DFT results

Task: estimate the r2SCAN+SOC result for the (11-20) surface of LaYBi₂ (space group R-3m) (t_film = 4.5 Å).
Answer: valence band maximum below the vacuum level 4.02 eV

Q: What does HISS give for the (100) surface of In₅GaAs₂Sb₄ (space group C2) (t_film = 6.7 Å)?
A: The valence band maximum below the vacuum level is 5.27 eV.

Task: estimate the PBEsol result for the (010) surface of CdZn3S4 (space group Pmn21) (13.4 Å film).
Answer: valence band maximum below the vacuum level 5.71 eV

Task: estimate the HISS result for the (010) surface of HfTi₂GeO₈ (space group Immm) (t_film = 9.7 Å).
Answer: valence band maximum below the vacuum level 9.06 eV

Q: What does r2SCAN+D3(BJ)-ATM give for the (110) surface of CdHg₂Se₂Te (space group Cmc2₁) (t_film = 6.6 Å)?
A: The valence band maximum below the vacuum level is 5.66 eV.

Task: estimate the HSE06 result for the (11-20) surface of Li₂UN₂ (space group P-3m1) (t_film = 3.4 Å).
Answer: valence band maximum below the vacuum level 2.42 eV

Task: estimate the PBEsol result for the (100) surface of CsK₂CdF₅ (space group Immm) (t_film = 8.7 Å).
Answer: valence band maximum below the vacuum level 5.82 eV

Task: estimate the WC result for the (010) surface of Ga3AlP3As (space group Pmm2) (9.7 Å film).
Answer: valence band maximum below the vacuum level 5.23 eV

Task: estimate the r2SCAN+D3(BJ) result for a nanosheet of In₃Ga₃S₂Te₄ (space group Cm) (2-layer stack).
Answer: valence band maximum below the vacuum level 5.52 eV

Q: What does GAM give for the (11-20) surface of KLuO2 (space group R-3m) (5.0 Å film)?
A: The valence band maximum below the vacuum level is 3.46 eV.

Task: estimate the r²SCAN result for the (100) surface of Be₂HgZn₃S₆ (space group C2) (t_film = 11.1 Å).
Answer: valence band maximum below the vacuum level 6.28 eV

Q: What does HSE06 give for Br substituting for Cl in a sheet of TlOCl (1 in 8) (remark: doubtful)?
A: The valence band maximum below the vacuum level is 8.29 eV.

Task: estimate the r²SCAN result for the (10-10) surface of Cd₆S₂Se₃Te (space group P31m) (t_film = 19.3 Å).
Answer: valence band maximum below the vacuum level 5.97 eV

Task: estimate the SCAN+rVV10 result for the (010) surface of MgCu₂SiSSe₃ (space group Cm) (t_film = 7.9 Å).
Answer: valence band maximum below the vacuum level 5.74 eV

Task: estimate the r²SCAN result for the (010) surface of CdHg2Se3 (space group Cc) (19.5 Å film).
Answer: valence band maximum below the vacuum level 5.55 eV

Task: estimate the r²SCAN result for the (11-20) surface of RbBrF₆ (space group R-3m) (t_film = 7.8 Å).
Answer: valence band maximum below the vacuum level 8.57 eV

Q: What does HSE06+D3 give for a nanosheet of BSe (space group R3m) (1 monolayer)?
A: The valence band maximum below the vacuum level is 6.17 eV.

Q: What does r²SCAN give for a nanosheet of Ga₂SeS?
A: The valence band maximum below the vacuum level is 6.22 eV.

Task: estimate the HSE06 result for the (11-20) surface of CdZn₂S₃ (space group R3m) (t_film = 3.9 Å).
Answer: valence band maximum below the vacuum level 6.84 eV

Q: What does LDA give for a nanosheet of SnGeSe₄ (space group P2/m) (2-layer stack)?
A: The valence band maximum below the vacuum level is 5.77 eV.

Task: estimate the r2SCAN+D3(BJ) result for a nanosheet of TeAsI (space group P2₁/m) (2-layer stack).
Answer: valence band maximum below the vacuum level 5.59 eV

Q: What does revTPSS give for the (100) surface of GaP (space group P4₂/mnm) (t_film = 13.3 Å)?
A: The valence band maximum below the vacuum level is 5.37 eV.
Experimentally, GaP (F-43m) has an ionisation energy of 5.65 eV ((100) face, cleaned and annealed surface, UV photoemission).

Task: estimate the HISS result for a sheet of RhTeBr (space group P3m1) (2 layers) (remark: doubtful).
Answer: valence band maximum below the vacuum level 5.72 eV

Task: estimate the r²SCAN result for the (11-20) surface of BaBePH (space group P3m1) (6.0 Å film).
Answer: valence band maximum below the vacuum level 3.72 eV

Q: What does r²SCAN give for the (110) surface of LaInOSe₂ (space group Aem2) (t_film = 5.3 Å)?
A: The valence band maximum below the vacuum level is 5.59 eV.

Task: estimate the vdW-DF2 result for the (11-20) surface of LaAuO (space group R-3m) (t_film = 8.1 Å).
Answer: valence band maximum below the vacuum level 3.92 eV

Q: What does BEEF-vdW give for the (11-20) surface of BaSbAsO₆ (space group P312) (t_film = 5.1 Å)?
A: The valence band maximum below the vacuum level is 7.36 eV.

Task: estimate the LDA result for the (110) surface of KTlCl2 (space group Fm-3m) (5.3 Å film).
Answer: valence band maximum below the vacuum level 5.98 eV

Q: What does HSE06 give for the (110) surface of YFeF₆ (space group Fm-3m) (t_film = 8.7 Å)?
A: The valence band maximum below the vacuum level is 8.00 eV.

Task: estimate the PBEsol result for the (110) surface of AlAs (t_film = 6.0 Å).
Answer: valence band maximum below the vacuum level 5.38 eV
Experiment gives AlAs (F-43m) an ionisation energy of 6 eV.

Q: What does HSE06 give for the (010) surface of Rb₂AgTaS₄ (space group Fddd) (t_film = 10.1 Å)?
A: The valence band maximum below the vacuum level is 5.47 eV.

Task: estimate the SG4 result for the (11-20) surface of CdZn₂S₂Te (space group P3m1) (t_film = 4.1 Å).
Answer: valence band maximum below the vacuum level 5.71 eV